Simulation summary

compound & space group & case & functional & remark & result \\
\hline
ordered RbAuSe$_{0.5}$Te$_{0.5}$ & Amm2 & - & HSEsol & - & hole mass (harmonic mean over directions) 0.742 m_e \\
GeSeS & Pc & - & TM & - & hole mass (harmonic mean over directions) 0.550 m_e \\
lanthanum orthoantimonate & I4$_{1}$/a & - & PBEsol & - & hole mass (harmonic mean over directions) 3.673 m_e \\
CdAt2 & R-3m & - & TASK & - & hole mass (harmonic mean over directions) 0.718 m_e \\
BaSr$_{3}$O$_{3}$ & R3m & - & PBEsol & - & hole mass (harmonic mean over directions) 1.101 m_e; shear modulus (Hill average) 12.98 GPa; Young's modulus (Hill average) 35.22 GPa; highest zone-centre vibration of the computed cell 355.1 cm⁻¹; energy of mixing from Ba4O3 and Sr4O3 in the P-43m structure 6.957 meV/atom; Poisson's ratio (Hill average) 0.357 \\
NbSeSI$_{2}$ & P-1 & two-dimensional (2D) nanosheet, 1-layer & optB88-vdW & doubtful & hole mass (harmonic mean over directions) 1.463 m_e \\
AgZnCdTlS$_{4}$ & I-4 & - & PBEsol & doubtful: the gap is so narrow that the bands may be inverted & hole mass (harmonic mean over directions) 0.133 m_e \\
AgPb2ClBr4 & C2/m & - & r2SCAN & - & hole mass (harmonic mean over directions) 1.116 m_e; shear modulus (Hill average) 11.88 GPa; Young's modulus (Hill average) 31.81 GPa; Poisson's ratio (Hill average) 0.339; longitudinal speed of sound in a polycrystal 2.753 km/s \\